When MnRhTeO₆ in No. 163 is calculated with r²SCAN+U, the states at Fermi level with spin-orbit coupling is 0.34 per eV per atom. When Ca₅Ir₃O₁₂ in No. 189 (at 600 K) is calculated with r2SCAN meta-GGA, the median speed (heat carriers along the worst direction) is 2.4 km/s and the median lifetime (heat carriers along the worst direction) is 10 ps. When Pt2SnS6 in C2/m is calculated with r²SCAN+rVV10, the nearest neighbours (Pt–S) is 2.38 Å and the nearest neighbours (Sn–S) is 2.56 Å. We ran r2SCAN meta-GGA on Cu₆AlGe in No. 25 and found that its phonon-limited resistivity at 300 K is 6.4 μΩ cm. We ran r²SCAN+rVV10 and r²SCAN on Nb₃TeI₇ in No. 156 and found that its elastic constant (C11) is 89.2 GPa, its elastic constant (C12) is 23.5 GPa, its elastic constant (C13) is 8.1 GPa, its elastic constant (C33) is 32.2 GPa, its elastic constant (C44) is 8.5 GPa and its elastic constant (C14) is 1.5 GPa. When Cd 3d core electrons in zinc-blende CdTe in No. 216 (reference: cadmium, in space group 194) is calculated with r2SCAN meta-GGA, the binding energy from the valence band top is 404.62 eV, the binding energy shift is -0.58 eV, the initial state part of the shift is -1.38 eV and the screening part of the shift is 0.80 eV. When MgCoTeO₆ in No. 163 is calculated with r²SCAN+U, the energy above hull is 46 meV/atom, the density is 5.37 g/cm³ and the formation energy with spin-orbit coupling is -1.535 eV/atom. We ran HSE06 with spin–orbit coupling on n-type carriers in BaSrAuSb in No. 216 and found that its Seebeck coefficient at 900 K (doping 1e+18 per cm³) is -338 μV/K, its Seebeck coefficient at 900 K (doping 1e+19 per cm³) is -455 μV/K, its Seebeck coefficient at 900 K (doping 1e+20 per cm³) is -272 μV/K and its Seebeck coefficient at 900 K (doping 1e+21 per cm³) is -117 μV/K.